{"compound": "one Rh atom adsorbed on Si(111) with each topmost Si atom capped by a single H", "method": "transition-state theory on HSE06//r2SCAN+rVV10 with r2SCAN+rVV10's prefactor", "remark": "the same calculation in r2SCAN+rVV10 missed its lab check on barriers; it lies within the top layers, so is no ordinary adatom; may depend on the cell and k-mesh", "single-path hopping rate in the most favourable direction at 25 °C [s⁻¹]": 0.0032, "single-path hopping rate in the most favourable direction at 100 °C [s⁻¹]": 3.6, "single-path hopping rate in the most favourable direction at 250 °C [s⁻¹]": 11000, "single-path hopping rate in the most favourable direction at 400 °C [s⁻¹]": 900000}
{"compound": "Mo monomer on Cu(100) with a quarter of the first-layer atoms replaced by Ir", "method": "transition-state theory on r2SCAN+rVV10", "remark": "not checked against measurements; a lower route may have been missed; the adatom is metastable, as it's lower once it enters or rearranges the surface; functionals disagree on its spin; the added element's arrangement is assumed", "single-path hopping rate in the most favourable direction at 25 °C [s⁻¹]": 0.0026, "single-path hopping rate in the most favourable direction at 100 °C [s⁻¹]": 3.6, "single-path hopping rate in the most favourable direction at 250 °C [s⁻¹]": 14000, "single-path hopping rate in the most favourable direction at 400 °C [s⁻¹]": 1.4e+06}
{"compound": "Ag_1 on monolayer MoS2", "method": "transition-state theory on PBEsol with r2SCAN+rVV10's prefactor", "remark": "the same calculation in r2SCAN+rVV10 missed its lab check on barriers; only a scale, as the barrier is under 3 kT", "single-path hopping rate in the most favourable direction at 25 °C [s⁻¹]": 4.8e+10, "single-path hopping rate in the most favourable direction at 100 °C [s⁻¹]": 8.6e+10, "single-path hopping rate in the most favourable direction at 250 °C [s⁻¹]": 1.7e+11, "single-path hopping rate in the most favourable direction at 400 °C [s⁻¹]": 2.4e+11}
{"compound": "a single Ru adatom on Mo(110) with Sn in a quarter of its top layer", "method": "transition-state theory on RPBE with r2SCAN+rVV10's prefactor", "remark": "not checked against measurements; the added element's arrangement is assumed", "single-path hopping rate in the most favourable direction at 25 °C [s⁻¹]": 7.3e-08, "single-path hopping rate in the most favourable direction at 100 °C [s⁻¹]": 0.00053, "single-path hopping rate in the most favourable direction at 250 °C [s⁻¹]": 13, "single-path hopping rate in the most favourable direction at 400 °C [s⁻¹]": 3600}
{"compound": "a single Cu adatom on monolayer WSe2", "method": "transition-state theory on PBEsol with r2SCAN+rVV10's prefactor", "remark": "the same calculation in r2SCAN+rVV10 missed its lab check on barriers", "single-path hopping rate in the most favourable direction at 25 °C [s⁻¹]": 1.8e+08, "single-path hopping rate in the most favourable direction at 100 °C [s⁻¹]": 1.4e+09, "single-path hopping rate in the most favourable direction at 250 °C [s⁻¹]": 1.5e+10, "single-path hopping rate in the most favourable direction at 400 °C [s⁻¹]": 5.4e+10}
{"compound": "a single Mg adatom on bare MgO(100)", "method": "transition-state theory on PBEsol with r2SCAN+rVV10's prefactor", "remark": "the same calculation in r2SCAN+rVV10 missed its lab check on barriers", "single-path hopping rate in the most favourable direction at 25 °C [s⁻¹]": 8.9e+08, "single-path hopping rate in the most favourable direction at 100 °C [s⁻¹]": 6.9e+09, "single-path hopping rate in the most favourable direction at 250 °C [s⁻¹]": 7.2e+10, "single-path hopping rate in the most favourable direction at 400 °C [s⁻¹]": 2.6e+11}
{"compound": "individual O atom on the (111) surface of Ir", "method": "transition-state theory on PBEsol with r2SCAN+rVV10's prefactor", "remark": "the same calculation in r2SCAN+rVV10 missed its lab check on barriers", "single-path hopping rate in the most favourable direction at 25 °C [s⁻¹]": 7700, "single-path hopping rate in the most favourable direction at 100 °C [s⁻¹]": 520000, "single-path hopping rate in the most favourable direction at 250 °C [s⁻¹]": 6.3e+07, "single-path hopping rate in the most favourable direction at 400 °C [s⁻¹]": 9e+08}
{"compound": "a single Cu adatom on Ta(110) with Cu in a quarter of its top layer", "method": "transition-state theory on r2SCAN+rVV10", "remark": "not checked against measurements; the added element's arrangement is assumed", "single-path hopping rate in the most favourable direction at 25 °C [s⁻¹]": 2900, "single-path hopping rate in the most favourable direction at 100 °C [s⁻¹]": 180000, "single-path hopping rate in the most favourable direction at 250 °C [s⁻¹]": 2.1e+07, "single-path hopping rate in the most favourable direction at 400 °C [s⁻¹]": 2.8e+08}
{"compound": "Rh adatom on bare TiN(100)", "method": "transition-state theory on r2SCAN+rVV10", "remark": "this method missed its lab check on barriers; the program warned about an electronic state", "single-path hopping rate in the most favourable direction at 25 °C [s⁻¹]": 30000, "single-path hopping rate in the most favourable direction at 100 °C [s⁻¹]": 890000, "single-path hopping rate in the most favourable direction at 250 °C [s⁻¹]": 4.2e+07, "single-path hopping rate in the most favourable direction at 400 °C [s⁻¹]": 3.6e+08}
{"compound": "lone Rh adatom on an Ni-doped Rh(111) surface (1/4 of top-layer sites substituted)", "method": "transition-state theory on r2SCAN+rVV10 with PBEsol's prefactor", "remark": "not checked against measurements; functionals disagree on its spin; the added element's arrangement is assumed", "single-path hopping rate in the most favourable direction at 25 °C [s⁻¹]": 8.3e+07, "single-path hopping rate in the most favourable direction at 100 °C [s⁻¹]": 6.7e+08, "single-path hopping rate in the most favourable direction at 250 °C [s⁻¹]": 7.3e+09, "single-path hopping rate in the most favourable direction at 400 °C [s⁻¹]": 2.7e+10}
{"compound": "isolated Co adatom on Co(0001) biaxially stretched by 1.5%", "method": "transition-state theory on RPBE", "remark": "not checked against measurements", "single-path hopping rate in the most favourable direction at 25 °C [s⁻¹]": 1.4e+10, "single-path hopping rate in the most favourable direction at 100 °C [s⁻¹]": 4e+10}
{"compound": "isolated W adatom on 1 ML pseudomorphic Mo/W(110)", "method": "transition-state theory on PBEsol with r2SCAN+rVV10's prefactor", "remark": "not checked against measurements; the added element's arrangement is assumed", "single-path hopping rate in the most favourable direction at 25 °C [s⁻¹]": 0.35, "single-path hopping rate in the most favourable direction at 100 °C [s⁻¹]": 120, "single-path hopping rate in the most favourable direction at 250 °C [s⁻¹]": 95000, "single-path hopping rate in the most favourable direction at 400 °C [s⁻¹]": 3.8e+06}
{"compound": "a single Ru adatom on one layer of pseudomorphic Ag on Ru(0001)", "method": "transition-state theory on r2SCAN+rVV10", "remark": "not checked against measurements; the added element's arrangement is assumed; only a scale, as the barrier is under 3 kT", "single-path hopping rate in the most favourable direction at 25 °C [s⁻¹]": 5.8e+11, "single-path hopping rate in the most favourable direction at 100 °C [s⁻¹]": 7e+11, "single-path hopping rate in the most favourable direction at 250 °C [s⁻¹]": 8.8e+11, "single-path hopping rate in the most favourable direction at 400 °C [s⁻¹]": 9.9e+11}
{"compound": "single Co adatom on monolayer h-BN", "method": "transition-state theory on PBEsol with r2SCAN+rVV10's prefactor", "remark": "the same calculation in r2SCAN+rVV10 missed its lab check on barriers", "single-path hopping rate in the most favourable direction at 25 °C [s⁻¹]": 1.4e+08, "single-path hopping rate in the most favourable direction at 100 °C [s⁻¹]": 1.1e+09, "single-path hopping rate in the most favourable direction at 250 °C [s⁻¹]": 1.1e+10, "single-path hopping rate in the most favourable direction at 400 °C [s⁻¹]": 4.2e+10}
{"compound": "single Cu adatom on diamond(111), with one H on each top C atom", "method": "transition-state theory on rev-vdW-DF2 with r2SCAN+rVV10's prefactor", "remark": "the same calculation in r2SCAN+rVV10 missed its lab check on barriers; a lower site between the capping atoms may have been missed; only a scale, as the barrier is under 3 kT", "single-path hopping rate in the most favourable direction at 25 °C [s⁻¹]": 7.3e+11, "single-path hopping rate in the most favourable direction at 100 °C [s⁻¹]": 7.6e+11, "single-path hopping rate in the most favourable direction at 250 °C [s⁻¹]": 8e+11, "single-path hopping rate in the most favourable direction at 400 °C [s⁻¹]": 8.3e+11}
{"compound": "isolated Ni adatom on Ni(111)", "method": "transition-state theory on r2SCAN+rVV10 with RPBE's prefactor", "remark": "this method missed its lab check on barriers; only a scale, as the barrier is under 3 kT", "single-path hopping rate in the most favourable direction at 100 °C [s⁻¹]": 1.2e+11, "single-path hopping rate in the most favourable direction at 250 °C [s⁻¹]": 2.7e+11, "single-path hopping rate in the most favourable direction at 400 °C [s⁻¹]": 4.4e+11}